Relaxed structures from a DFT study of Cl on C's site next to Ti on Si's site in SiC (P63mc)

They can include metastable forms and reference structures, such as a clean host or a free molecule. Learned potentials proposed many of the starting structures, and made any amorphous part.

A periodic cell (C199ClSi199Ti, charge +3), relaxed in r2SCAN:
400
Lattice="15.3893 0 0 -7.6947 13.3275 0 0 0 20.1545" pbc="T T T"
Si -0.001 0 0
Si 3.075 -0.001 -0.001
Si 6.154 0.001 0.002
Si 9.234 0.001 0.002
Si 12.314 -0.001 -0.001
Si -1.538 2.665 0.001
Si 1.537 2.665 0.001
Si 4.616 2.665 0.002
Si 7.694 2.666 0.002
Si 10.772 2.665 0.002
Si -3.077 5.332 0.002
Si -0.001 5.332 0.002
Si 3.076 5.332 0.002
Si 6.156 5.332 0.002
Si 9.232 5.332 0.002
Si -4.617 7.998 0.001
Si -1.539 7.997 0.002
Si 1.538 7.997 0.002
Si 4.616 7.998 0.001
Si 7.694 8 -0.001
Si -6.157 10.663 0
Si -3.08 10.661 0.001
Si -0.001 10.661 0.002
Si 3.078 10.661 0.001
Si 6.156 10.663 0
C -0.001 0 1.887
C 3.076 0 1.885
C 6.156 0.003 1.894
C 9.233 0.003 1.894
C 12.312 0 1.885
C -1.539 2.666 1.887
C 1.538 2.666 1.887
C 4.619 2.665 1.894
C 7.694 2.666 1.894
C 10.77 2.665 1.894
C -3.078 5.332 1.889
C -0.001 5.332 1.889
C 3.077 5.332 1.889
C 6.157 5.33 1.894
C 9.231 5.33 1.894
C -4.617 7.997 1.887
C -1.539 7.997 1.889
C 1.538 7.997 1.889
C 4.616 7.997 1.887
C 7.694 7.998 1.885
C -6.156 10.663 1.887
C -3.078 10.662 1.887
C -0.001 10.662 1.889
C 3.077 10.662 1.887
C 6.155 10.663 1.887
Si -0.001 1.776 2.514
Si 3.073 1.775 2.511
Si 6.158 1.779 2.521
Si 9.23 1.779 2.521
Si 12.315 1.775 2.511
Si -1.538 4.443 2.517
Si 1.537 4.443 2.517
Si 4.613 4.445 2.515
Si 7.694 4.44 2.521
Si 10.775 4.445 2.515
Si -3.078 7.109 2.517
Si -0.001 7.108 2.518
Si 3.077 7.109 2.517
Si 6.155 7.113 2.511
Si 9.233 7.113 2.511
Si -4.618 9.775 2.514
Si -1.54 9.773 2.517
Si 1.539 9.773 2.517
Si 4.617 9.775 2.514
Si 7.694 9.776 2.514
Si -6.158 12.439 2.514
Si -3.082 12.437 2.511
Si -0.001 12.436 2.515
Si 3.081 12.437 2.511
Si 6.157 12.439 2.514
C -0.001 1.776 4.41
C 3.072 1.774 4.406
C 6.159 1.78 4.438
C 9.229 1.78 4.438
C 12.316 1.774 4.406
C -1.539 4.443 4.414
C 1.538 4.443 4.414
C 4.614 4.444 4.412
C 7.694 4.438 4.438
C 10.774 4.444 4.412
C -3.078 7.109 4.414
C -0.001 7.108 4.414
C 3.077 7.109 4.414
C 6.156 7.115 4.406
C 9.232 7.115 4.406
C -4.619 9.775 4.41
C -1.54 9.774 4.414
C 1.539 9.774 4.414
C 4.618 9.775 4.41
C 7.694 9.776 4.411
C -6.158 12.438 4.411
C -3.084 12.437 4.406
C -0.001 12.437 4.412
C 3.083 12.437 4.406
C 6.157 12.438 4.411
Si -0.001 -0.001 5.031
Si -1.535 2.665 5.028
Si 1.534 2.665 5.028
Si 4.6 2.666 5.016
Si 7.694 2.666 5.05
Si 10.788 2.666 5.016
Si -3.074 5.334 5.032
Si -0.001 5.332 5.033
Si 3.072 5.334 5.032
Si 6.147 5.346 5.016
Si 9.241 5.346 5.016
Si -4.616 8.001 5.028
Si -1.539 7.996 5.033
Si 1.538 7.996 5.033
Si 4.615 8.001 5.028
Si 7.694 8.003 5.027
Si -6.157 10.663 5.031
Si -3.081 10.659 5.028
Si -0.001 10.657 5.032
Si 3.08 10.659 5.028
Si 6.156 10.663 5.031
Si -4.623 13.325 5.027
Si -1.548 13.314 5.016
Si 1.547 13.314 5.016
Si 4.621 13.325 5.027
C -1.532 2.663 6.921
C 1.531 2.663 6.921
C 4.584 2.658 6.906
C 10.804 2.658 6.906
C -3.075 5.333 6.927
C -0.001 5.331 6.926
C 3.074 5.333 6.927
C 6.146 5.363 6.906
C 9.242 5.364 6.906
C -4.616 8.005 6.921
C -1.539 7.997 6.926
C 1.538 7.997 6.926
C 4.615 8.005 6.921
C 7.694 8.002 6.922
C -6.158 10.663 6.923
C -3.085 10.657 6.921
C -0.001 10.659 6.927
C 3.084 10.657 6.921
C 6.157 10.663 6.923
C -7.695 13.326 6.923
C -4.622 13.325 6.922
C -1.563 13.304 6.906
C 1.562 13.304 6.906
C 4.621 13.325 6.922
C 7.694 2.666 7.075
Si 7.694 0.748 7.511
Si 4.602 0.881 7.543
Si 10.786 0.881 7.543
Si 6.033 3.625 7.511
Si 9.355 3.625 7.511
Si 7.694 6.236 7.543
Si 1.533 0.887 7.551
Si 13.855 0.887 7.551
Si -0.001 3.556 7.551
Si 3.048 3.558 7.551
Si 12.34 3.558 7.551
Si -1.535 6.223 7.555
Si 1.534 6.223 7.554
Si 4.598 6.243 7.551
Si 10.79 6.243 7.551
Si -3.077 8.885 7.551
Si -0.001 8.88 7.554
Si 3.076 8.885 7.551
Si 6.154 8.891 7.551
Si 9.234 8.891 7.551
Si -4.622 11.547 7.551
Si -1.551 11.524 7.551
Si 1.55 11.524 7.551
Si 4.621 11.547 7.551
Si 7.694 11.551 7.552
Ti 7.694 2.666 9.246
C 7.694 0.706 9.41
C 4.611 0.886 9.446
C 10.777 0.886 9.446
C -0.001 3.557 9.449
C 5.997 3.646 9.41
C 9.391 3.646 9.41
C 7.694 6.226 9.446
C -3.076 8.884 9.449
C 3.075 8.884 9.449
C 1.534 0.888 9.451
C 13.854 0.888 9.451
C 3.044 3.555 9.451
C 12.344 3.555 9.451
C -1.537 6.222 9.453
C 1.535 6.222 9.453
C 4.599 6.249 9.451
C 10.789 6.249 9.451
C -0.001 8.882 9.453
C 6.154 8.889 9.451
C 9.234 8.889 9.451
C -4.62 11.548 9.451
C -1.556 11.522 9.451
C 1.555 11.522 9.451
C 4.619 11.548 9.451
C 7.694 11.551 9.452
Si -1.52 2.663 10.071
Si 1.519 2.663 10.071
Si 4.563 2.659 10.057
Si 10.825 2.659 10.057
Si -3.069 5.337 10.072
Si -0.001 5.333 10.074
Si 3.068 5.337 10.072
Si 6.134 5.381 10.057
Si 9.254 5.381 10.057
Si -4.61 8.015 10.071
Si -1.538 7.996 10.074
Si 1.537 7.996 10.074
Si 4.609 8.015 10.071
Si 7.694 8.014 10.069
Si -3.09 10.647 10.071
Si 3.089 10.647 10.071
Si -0.001 10.652 10.072
Si 6.159 10.665 10.074
Si 9.229 10.665 10.074
Si -4.632 13.32 10.069
Si -1.572 13.285 10.057
Si 1.571 13.285 10.057
Si 4.631 13.32 10.069
Si 7.694 13.324 10.074
Cl 7.694 2.666 11.777
C -0.001 0.001 11.966
C -1.526 2.67 11.963
C 1.525 2.67 11.963
C 4.585 2.67 11.96
C 10.803 2.67 11.96
C -3.079 5.331 11.966
C -0.001 5.333 11.965
C 3.078 5.331 11.966
C 6.136 5.356 11.96
C 9.252 5.356 11.96
C -4.607 8.007 11.963
C -1.538 7.996 11.965
C 1.537 7.996 11.965
C 4.606 8.007 11.963
C 7.694 8.003 11.965
C -3.082 10.648 11.963
C 3.081 10.649 11.963
C -6.156 10.662 11.966
C -0.001 10.663 11.966
C 6.155 10.662 11.966
C -4.623 13.325 11.965
C -1.551 13.299 11.96
C 1.55 13.299 11.96
C 4.622 13.325 11.965
Si -0.001 1.773 12.604
Si 3.022 1.769 12.605
Si 12.366 1.769 12.605
Si -1.533 4.447 12.601
Si 1.532 4.447 12.601
Si 4.597 4.454 12.618
Si 10.791 4.454 12.618
Si -3.072 7.112 12.601
Si -0.001 7.108 12.599
Si 3.071 7.112 12.601
Si 6.135 7.16 12.605
Si 9.253 7.16 12.605
Si -4.621 9.776 12.604
Si -1.54 9.766 12.601
Si 1.538 9.766 12.601
Si 4.62 9.776 12.604
Si 7.694 9.785 12.601
Si -6.166 12.434 12.601
Si -3.114 12.396 12.605
Si -0.001 12.417 12.618
Si 3.112 12.396 12.605
Si 6.164 12.434 12.601
Si 5.865 1.61 12.697
Si 9.524 1.61 12.697
Si 7.694 4.778 12.697
C -0.001 1.776 14.495
C 3.072 1.777 14.495
C 6.142 1.77 14.495
C 9.247 1.77 14.495
C 12.317 1.777 14.495
C -1.539 4.443 14.494
C 1.537 4.443 14.494
C 4.614 4.444 14.501
C 10.774 4.444 14.501
C 7.694 4.458 14.495
C -3.078 7.109 14.494
C -0.001 7.108 14.493
C 3.077 7.109 14.494
C 6.153 7.114 14.495
C 9.235 7.114 14.495
C -4.618 9.774 14.495
C -1.54 9.773 14.494
C 1.539 9.773 14.494
C 4.617 9.774 14.495
C 7.694 9.775 14.493
C -6.158 12.439 14.493
C -3.082 12.435 14.495
C -0.001 12.437 14.501
C 3.081 12.435 14.495
C 6.156 12.439 14.493
Si -0.001 0 15.123
Si -1.531 2.67 15.126
Si 1.53 2.67 15.126
Si 4.588 2.678 15.143
Si 7.694 2.666 15.106
Si 10.8 2.678 15.143
Si -3.066 5.338 15.126
Si -0.001 5.334 15.122
Si 3.065 5.338 15.126
Si 6.13 5.35 15.143
Si 9.258 5.35 15.143
Si -4.61 8.002 15.126
Si -1.537 7.995 15.122
Si 1.536 7.995 15.122
Si 4.609 8.002 15.126
Si 7.694 8.006 15.127
Si -0.001 10.648 15.126
Si -6.157 10.663 15.123
Si -3.08 10.653 15.126
Si 3.078 10.653 15.126
Si 6.156 10.663 15.123
Si -4.625 13.323 15.127
Si -1.543 13.297 15.143
Si 1.542 13.297 15.143
Si 4.624 13.323 15.127
C -0.001 0 17.006
C 3.077 0 17.007
C 6.154 0 17.011
C 9.234 0 17.011
C 12.312 0 17.007
C -1.539 2.666 17.008
C 1.538 2.666 17.008
C 4.615 2.665 17.011
C 7.694 2.666 16.982
C 10.773 2.665 17.011
C -3.078 5.332 17.009
C -0.001 5.332 17.006
C 3.077 5.332 17.009
C 6.155 5.333 17.011
C 9.233 5.333 17.011
C -4.617 7.997 17.008
C -1.539 7.997 17.006
C 1.538 7.997 17.006
C 4.616 7.997 17.008
C 7.694 7.998 17.007
C -6.157 10.663 17.006
C -3.078 10.662 17.008
C -0.001 10.662 17.009
C 3.077 10.662 17.008
C 6.155 10.663 17.006
Si 1.536 0.889 17.641
Si 4.611 0.886 17.645
Si 7.694 0.887 17.64
Si 10.777 0.886 17.645
Si 13.852 0.889 17.641
Si -0.001 3.557 17.642
Si 3.071 3.557 17.645
Si 6.153 3.556 17.64
Si 9.235 3.556 17.64
Si 12.317 3.557 17.645
Si -1.537 6.221 17.642
Si 1.536 6.221 17.642
Si 4.611 6.224 17.645
Si 7.694 6.226 17.645
Si 10.777 6.224 17.645
Si -3.077 8.884 17.642
Si -0.001 8.882 17.642
Si 3.075 8.884 17.642
Si 6.154 8.888 17.641
Si 9.234 8.888 17.641
Si -4.619 11.549 17.641
Si -1.54 11.544 17.645
Si 1.539 11.544 17.645
Si 4.618 11.549 17.641
Si 7.694 11.551 17.64
C 1.538 0.889 19.531
C 4.616 0.889 19.533
C 7.694 0.892 19.53
C 10.772 0.889 19.533
C 13.85 0.889 19.531
C -0.001 3.555 19.532
C 3.078 3.554 19.535
C 6.158 3.553 19.53
C 9.231 3.553 19.53
C 12.31 3.554 19.535
C -1.539 6.22 19.533
C 1.538 6.22 19.533
C 4.617 6.219 19.535
C 7.694 6.22 19.533
C 10.771 6.219 19.535
C -3.078 8.885 19.532
C -0.001 8.885 19.533
C 3.077 8.885 19.532
C 6.155 8.886 19.531
C 9.233 8.886 19.531
C -4.617 11.551 19.531
C -1.539 11.552 19.535
C 1.538 11.552 19.535
C 4.616 11.551 19.531
C 7.694 11.551 19.531

A periodic cell (C199ClSi199Ti, charge +2, net moment 1 μB), relaxed in r2SCAN:
400
Lattice="15.3893 0 0 -7.6947 13.3275 0 0 0 20.1545" pbc="T T T"
Si 0 0 0
Si 3.075 -0.001 0
Si 6.155 0.001 0.004
Si 9.234 0.001 0.004
Si 12.314 -0.001 0
Si -1.538 2.666 0.001
Si 1.537 2.666 0.001
Si 4.617 2.665 0.003
Si 7.694 2.666 0.004
Si 10.772 2.665 0.004
Si -3.077 5.332 0.003
Si -0.001 5.332 0.003
Si 3.076 5.332 0.003
Si 6.156 5.332 0.003
Si 9.232 5.331 0.004
Si -4.617 7.998 0.002
Si -1.539 7.997 0.003
Si 1.538 7.997 0.003
Si 4.616 7.998 0.001
Si 7.694 7.999 0
Si -6.157 10.663 0
Si -3.079 10.661 0.002
Si 0 10.661 0.003
Si 3.078 10.661 0.001
Si 6.156 10.663 0
C 0 0 1.886
C 3.077 -0.001 1.885
C 6.156 0.003 1.892
C 9.233 0.003 1.892
C 12.313 -0.001 1.884
C -1.539 2.666 1.886
C 1.538 2.666 1.887
C 4.619 2.665 1.892
C 7.694 2.666 1.892
C 10.77 2.665 1.892
C -3.078 5.331 1.889
C -0.001 5.332 1.889
C 3.077 5.332 1.889
C 6.157 5.33 1.892
C 9.231 5.329 1.892
C -4.616 7.997 1.887
C -1.539 7.997 1.889
C 1.538 7.997 1.889
C 4.616 7.997 1.887
C 7.695 7.998 1.885
C -6.156 10.662 1.886
C -3.078 10.662 1.887
C 0 10.662 1.889
C 3.077 10.661 1.886
C 6.156 10.662 1.886
Si 0 1.776 2.516
Si 3.075 1.775 2.513
Si 6.159 1.78 2.526
Si 9.229 1.779 2.526
Si 12.314 1.775 2.513
Si -1.539 4.443 2.518
Si 1.538 4.443 2.518
Si 4.614 4.444 2.516
Si 7.694 4.438 2.526
Si 10.774 4.444 2.517
Si -3.078 7.109 2.518
Si 0 7.108 2.519
Si 3.077 7.109 2.518
Si 6.156 7.112 2.513
Si 9.233 7.111 2.514
Si -4.618 9.774 2.516
Si -1.539 9.773 2.518
Si 1.539 9.773 2.518
Si 4.617 9.774 2.516
Si 7.695 9.775 2.516
Si -6.157 12.439 2.516
Si -3.081 12.438 2.514
Si 0 12.437 2.517
Si 3.081 12.438 2.513
Si 6.157 12.438 2.515
C 0 1.775 4.41
C 3.072 1.774 4.405
C 6.16 1.781 4.433
C 9.229 1.78 4.433
C 12.317 1.773 4.404
C -1.539 4.442 4.414
C 1.538 4.442 4.414
C 4.614 4.444 4.411
C 7.693 4.437 4.433
C 10.774 4.443 4.411
C -3.078 7.108 4.414
C 0 7.108 4.415
C 3.077 7.109 4.414
C 6.156 7.114 4.405
C 9.233 7.113 4.406
C -4.618 9.774 4.41
C -1.539 9.774 4.414
C 1.539 9.774 4.414
C 4.618 9.774 4.41
C 7.695 9.775 4.411
C -6.157 12.438 4.411
C -3.083 12.437 4.406
C 0 12.437 4.411
C 3.084 12.436 4.404
C 6.158 12.438 4.41
Si 0 -0.001 5.032
Si -1.536 2.664 5.03
Si 1.535 2.664 5.03
Si 4.604 2.664 5.019
Si 10.786 2.663 5.021
Si -3.076 5.332 5.035
Si -0.001 5.332 5.035
Si 3.075 5.333 5.034
Si 6.15 5.343 5.019
Si 9.238 5.341 5.023
Si -4.617 7.999 5.031
Si -1.539 7.997 5.035
Si 1.538 7.997 5.035
Si 4.616 8 5.03
Si 7.695 8.001 5.029
Si -6.156 10.662 5.032
Si -3.08 10.66 5.031
Si 0 10.66 5.035
Si 3.081 10.661 5.03
Si 6.157 10.662 5.032
Si -4.62 13.325 5.029
Si -1.546 13.319 5.023
Si 1.548 13.317 5.021
Si 4.621 13.325 5.029
Si 7.696 2.665 5.076
C 3.074 -0.001 6.922
C -1.532 2.662 6.92
C 1.532 2.663 6.921
C 4.587 2.66 6.904
C 10.802 2.657 6.9
C -3.076 5.332 6.928
C -0.001 5.331 6.926
C 3.075 5.333 6.928
C 6.146 5.36 6.904
C 9.24 5.358 6.906
C -4.616 8.003 6.921
C -1.539 7.997 6.926
C 1.539 7.997 6.926
C 4.616 8.004 6.921
C 7.694 8 6.922
C -6.157 10.663 6.924
C -3.083 10.658 6.921
C 0 10.66 6.928
C 3.084 10.658 6.92
C 6.158 10.663 6.923
C -7.694 13.326 6.923
C -1.559 13.309 6.906
C 1.561 13.306 6.9
C 4.622 13.324 6.921
C 7.702 2.662 7.047
Si 7.697 0.777 7.534
Si 4.611 0.884 7.542
Si 10.781 0.884 7.54
Si 6.059 3.61 7.515
Si 9.332 3.608 7.534
Si 7.696 6.227 7.542
Si 1.536 0.887 7.55
Si 13.854 0.887 7.55
Si -0.001 3.554 7.55
Si 3.055 3.555 7.551
Si 12.331 3.553 7.551
Si -1.537 6.221 7.554
Si 1.535 6.222 7.554
Si 4.604 6.239 7.551
Si 10.783 6.236 7.553
Si -3.078 8.885 7.551
Si 0 8.883 7.554
Si 3.077 8.886 7.55
Si 6.155 8.889 7.55
Si 9.234 8.888 7.55
Si -4.619 11.548 7.55
Si -1.548 11.534 7.553
Si 1.549 11.534 7.551
Si 4.62 11.548 7.55
Si 7.695 11.55 7.552
C 7.704 0.661 9.386
C 4.617 0.886 9.446
C 10.778 0.885 9.446
Ti 7.646 2.692 9.38
C -0.001 3.556 9.449
C 5.945 3.676 9.398
C 9.435 3.659 9.386
C 7.697 6.221 9.446
C -3.076 8.884 9.449
C 3.075 8.884 9.449
C 1.536 0.887 9.451
C 13.856 0.886 9.451
C 3.033 3.553 9.452
C 12.354 3.552 9.452
C -1.536 6.222 9.453
C 1.535 6.222 9.453
C 4.595 6.259 9.452
C 10.792 6.255 9.452
C 0 8.881 9.453
C 6.156 8.888 9.451
C 9.235 8.889 9.451
C -4.619 11.548 9.451
C -1.56 11.516 9.452
C 1.562 11.514 9.452
C 4.621 11.547 9.451
C 7.695 11.55 9.452
Si 10.819 2.67 10.047
Si 9.264 5.359 10.047
Si -1.548 13.288 10.047
Si 1.559 13.285 10.047
Si -1.52 2.663 10.069
Si 1.517 2.663 10.069
Si 4.56 2.664 10.052
Si -3.071 5.334 10.068
Si -0.001 5.332 10.072
Si 3.069 5.336 10.069
Si 6.129 5.381 10.052
Si -4.608 8.013 10.069
Si -1.538 7.996 10.071
Si 1.538 7.997 10.072
Si 4.608 8.017 10.069
Si 7.696 8.006 10.066
Si -3.088 10.647 10.069
Si 3.089 10.647 10.069
Si 0.001 10.654 10.068
Si 6.16 10.664 10.072
Si 9.231 10.664 10.072
Si -4.624 13.322 10.066
Si 4.626 13.322 10.065
Si 7.695 13.323 10.072
Cl 7.678 2.675 11.791
C 0 0 11.966
C -1.525 2.669 11.964
C 1.523 2.669 11.964
C 4.582 2.67 11.962
C 10.805 2.669 11.961
C -3.079 5.33 11.965
C -0.001 5.333 11.964
C 3.077 5.331 11.965
C 6.135 5.359 11.962
C 9.253 5.355 11.96
C -4.607 8.007 11.964
C -1.538 7.996 11.964
C 1.537 7.996 11.964
C 4.606 8.008 11.964
C 7.695 8.003 11.965
C -3.082 10.648 11.964
C 3.082 10.649 11.964
C -6.155 10.662 11.966
C 0 10.663 11.965
C 6.156 10.662 11.966
C -4.622 13.325 11.965
C -1.55 13.299 11.96
C 1.553 13.298 11.961
C 4.623 13.324 11.965
Si -0.001 1.773 12.603
Si 3.024 1.769 12.603
Si 12.364 1.769 12.603
Si -1.534 4.446 12.598
Si 1.532 4.446 12.599
Si 4.598 4.454 12.616
Si 10.789 4.452 12.614
Si -3.072 7.111 12.598
Si -0.001 7.108 12.597
Si 3.071 7.112 12.599
Si 6.136 7.159 12.603
Si 9.253 7.156 12.601
Si -4.62 9.775 12.602
Si -1.539 9.767 12.598
Si 1.539 9.768 12.598
Si 4.62 9.776 12.603
Si 7.695 9.783 12.598
Si -6.164 12.434 12.598
Si -3.109 12.398 12.601
Si 0 12.42 12.614
Si 3.111 12.398 12.603
Si 6.164 12.434 12.598
Si 5.868 1.611 12.695
Si 9.526 1.608 12.693
Si 7.695 4.775 12.695
C -0.001 1.776 14.495
C 3.07 1.776 14.495
C 6.139 1.77 14.498
C 9.245 1.77 14.494
C 12.317 1.776 14.495
C -1.539 4.443 14.493
C 1.537 4.443 14.493
C 4.614 4.444 14.502
C 10.774 4.444 14.501
C 7.693 4.461 14.498
C -3.078 7.109 14.493
C 0 7.108 14.492
C 3.077 7.109 14.493
C 6.153 7.115 14.495
C 9.235 7.114 14.494
C -4.618 9.774 14.495
C -1.54 9.773 14.493
C 1.539 9.773 14.493
C 4.617 9.775 14.495
C 7.695 9.775 14.493
C -6.157 12.438 14.493
C -3.082 12.435 14.494
C -0.001 12.437 14.501
C 3.082 12.435 14.495
C 6.157 12.438 14.493
Si 0 -0.001 15.122
Si -1.532 2.669 15.125
Si 1.53 2.669 15.125
Si 4.588 2.678 15.142
Si 7.693 2.667 15.105
Si 10.799 2.678 15.14
Si -3.067 5.338 15.125
Si -0.001 5.334 15.12
Si 3.066 5.338 15.125
Si 9.257 5.35 15.142
Si 6.131 5.35 15.142
Si -4.61 8.002 15.124
Si -1.537 7.996 15.12
Si 1.536 7.996 15.12
Si 4.609 8.003 15.125
Si 7.694 8.006 15.125
Si -0.001 10.65 15.125
Si -6.157 10.663 15.122
Si -3.079 10.654 15.124
Si 3.079 10.654 15.125
Si 6.156 10.663 15.122
Si -4.625 13.323 15.125
Si -1.543 13.298 15.142
Si 1.541 13.298 15.14
Si 4.624 13.323 15.126
C 0 0 17.006
C 3.077 0 17.007
C 6.154 -0.001 17.012
C 9.234 0 17.011
C 12.312 0 17.007
C -1.539 2.666 17.008
C 1.538 2.666 17.008
C 4.614 2.665 17.012
C 7.694 2.666 16.983
C 10.773 2.665 17.011
C -3.078 5.332 17.008
C -0.001 5.332 17.006
C 3.076 5.332 17.008
C 6.154 5.333 17.012
C 9.233 5.333 17.012
C -4.617 7.997 17.008
C -1.539 7.997 17.006
C 1.538 7.997 17.006
C 4.615 7.997 17.008
C 7.694 7.998 17.007
C -6.156 10.662 17.006
C -3.078 10.662 17.008
C -0.001 10.662 17.008
C 3.077 10.662 17.008
C 6.156 10.662 17.006
Si 1.536 0.889 17.64
Si 4.611 0.886 17.645
Si 7.694 0.887 17.64
Si 10.777 0.886 17.645
Si 13.852 0.889 17.64
Si -0.001 3.557 17.641
Si 3.071 3.557 17.646
Si 6.153 3.556 17.64
Si 9.235 3.555 17.64
Si 12.316 3.557 17.645
Si -1.537 6.221 17.641
Si 1.536 6.221 17.641
Si 4.611 6.224 17.646
Si 7.694 6.226 17.645
Si 10.777 6.223 17.645
Si -3.077 8.884 17.641
Si -0.001 8.883 17.641
Si 3.075 8.884 17.641
Si 6.154 8.887 17.64
Si 9.234 8.887 17.64
Si -4.618 11.549 17.64
Si -1.54 11.545 17.645
Si 1.539 11.545 17.645
Si 4.618 11.549 17.64
Si 7.694 11.551 17.64
C 1.538 0.889 19.531
C 4.616 0.889 19.533
C 7.694 0.892 19.529
C 10.772 0.889 19.532
C 13.851 0.889 19.53
C 0 3.555 19.531
C 3.078 3.554 19.534
C 6.158 3.553 19.529
C 9.231 3.553 19.529
C 12.31 3.554 19.534
C -1.539 6.22 19.532
C 1.538 6.22 19.532
C 4.617 6.219 19.534
C 7.694 6.22 19.533
C 10.771 6.219 19.534
C -3.078 8.885 19.531
C -0.001 8.885 19.532
C 3.077 8.885 19.531
C 6.155 8.885 19.531
C 9.234 8.885 19.531
C -4.617 11.55 19.531
C -1.539 11.552 19.534
C 1.538 11.552 19.534
C 4.616 11.55 19.53
C 7.694 11.551 19.53
